Computed values

Formula, Space group, Case, Functional, Remark, Result
AuInBi, P63mc, -, r²SCAN, -, lattice parameter along the a axis 4.486 angstrom; lattice parameter c 9.207 angstrom; ρ 10.78 g/cm^3; average nearest-neighbor distance 2.853 angstrom; smallest interatomic separation 2.813 angstrom
Co3PtNi3(0001), P63/m, 8.2 Å film, HSEsol, "doubtful: the run may have ended in a false, metastable or unconverged electronic or spin state", work function φ 4.5 eV
Al3BN2P2(11-20), P3m1, 8.2 Å film, HSE06, -, calculated lowest direct bandgap 1.966 eV
SrMgPdZn, R3m, "Ca dopant on a Sr site, 1 in 13", r²SCAN, -, lattice parameter along the a axis 4.569 angstrom; lattice parameter c 16.15 angstrom; mean distance between the dopant and its 14 nearest neighbours 3.503 angstrom; ΔV_atom/V_atom -0.635 %